Computed values

formula; space group; theory; heat of formation [eV/atom]
Ni₃OF₅; P2/m, No. 10; r2SCAN+U; -1.99